Q: What does r2SCAN meta-GGA give for an O atom (bonded to 1 In, 2 Ga and 1 Zn; 2.98 Å from the defect) at interstitial H (charge +1; as a hydroxyl; nearest metals Ga at 2.4 Å, Ga at 2.5 Å, Zn at 2.9 Å, In at 3.1 Å and Ga at 3.2 Å) in amorphous In-Ga-Zn oxide (In:Ga:Zn = 1:2:1) (remark: such values missed their lab check; a learned potential made the glass; the sign means little, as η is near 1)?
A: The C_Q(¹⁷O) is -1.29 MHz and the η (EFG) is 0.97.

Task: estimate the LAK on r2SCAN geometries result for an O atom (neighbours Ga at 1.94 Å (which has 3 O), Zn at 1.95 Å (4 O), In at 2.04 Å (5 O); 2.61 Å from the defect) at an O vacancy with one H 2.1 Å away (charge -1; as H on metal; the missing O was bonded to 2 Ga and 1 Zn; the metals nearest to the vacant site are Ga at 1.4 Å, Ga at 1.4 Å, Zn at 1.9 Å, Ga at 3.8 Å and In at 3.8 Å) in low-density a-InGaZnO₄ model with ρ = 5.24 g·cm⁻³ (remark: such values missed their lab check; a learned potential made the glass; metals trap two of the electrons, and in HSE06 such forms are almost never as stable as charge +1).
Answer: C_Q(¹⁷O) 4.88 MHz and η (EFG) 0.56

Task: estimate the r2SCAN meta-GGA result for an O atom (bonded to 2 In and 2 Zn at 1.99 to 2.21 Å) in amorphous indium-zinc oxide (1:2 In:Zn) (quenched structure 5, no defects) (remark: such values missed their lab check; a learned potential made the glass).
Answer: C_Q(¹⁷O) 2.88 MHz and η (EFG) 0.58

Q: What does LAK on r2SCAN geometries give for an O atom (bonded to 2 In and 2 Ga; 2.81 Å from the defect) at an O vacancy (charge 0; the missing O was bonded to 1 In and 2 Ga; nearest metals In at 1.4 Å, Ga at 1.8 Å, Ga at 2.3 Å, In at 3.5 Å and In at 3.5 Å) in a-In–Ga–Zn–O with cation ratio In:Ga:Zn = 3:1:1 (remark: such values missed their lab check; a learned potential made the glass; it may ionize in a larger cell)?
A: The C_Q(¹⁷O) is 2.56 MHz.

Q: What does LAK on r2SCAN geometries give for an O atom (bonded to 4 Zn; 3.19 Å from the defect) at an O vacancy (charge 0; the missing O was bonded to 1 Ga and 2 Zn; nearest metals Ga at 1.5 Å, Zn at 1.5 Å, Zn at 1.9 Å, Ga at 3.0 Å and Zn at 3.3 Å) in amorphous gallium-zinc oxide (1:2 Ga:Zn) (remark: such values missed their lab check; a learned potential made the glass)?
A: The C_Q(¹⁷O) is 0.47 MHz.

Q: What does LAK on r2SCAN geometries give for an O atom (bonded to 1 In and 3 Zn; 3.63 Å from the defect) at an O vacancy with one H 2.7 Å away (charge -1; as H on metal; the missing O was bonded to 3 In and 1 Zn; the metals nearest to the vacant site are In at 1.5 Å, In at 2.1 Å, Zn at 2.2 Å, In at 2.4 Å and In at 3.7 Å) in amorphous indium-zinc oxide (2:1 In:Zn) (remark: such values missed their lab check; a learned potential made the glass; it may ionize in a larger cell; metals trap two of the electrons, and in HSE06 such forms are almost never as stable as charge +1)?
A: The C_Q(¹⁷O) is 2.45 MHz.

Q: What does HSE06 on r2SCAN geometries give for an O atom (bonded to 2 In and 1 Ga; 3.74 Å from the defect) at an O vacancy holding one H (charge +1; as H on metal; the missing O was bonded to 2 In and 2 Ga; nearest metals Ga at 1.9 Å, In at 2.3 Å, Ga at 2.4 Å, In at 2.5 Å and Ga at 3.4 Å) in amorphous indium-gallium oxide (3:1 In:Ga) (remark: such values missed their lab check; a learned potential made the glass; the structure isn't a minimum in HSE06; includes a lasting rearrangement of the glass)?
A: The C_Q(¹⁷O) is 5.70 MHz.

Q: What does HSE06 on r2SCAN geometries give for an O atom (bonded to 1 In and 2 Ga; 3.14 Å from the defect) at an O vacancy holding one H (charge -1; as H on metal; the missing O was bonded to 3 Ga; nearest metals Ga at 1.9 Å, Ga at 2.2 Å, Ga at 2.5 Å, Ga at 2.5 Å and Ga at 2.9 Å) in amorphous indium-gallium oxide (1:2 In:Ga) (remark: such values missed their lab check; a learned potential made the glass; metals trap two of the electrons, and in HSE06 such forms are almost never as stable as charge +1; includes a lasting rearrangement of the glass)?
A: The C_Q(¹⁷O) is -5.44 MHz.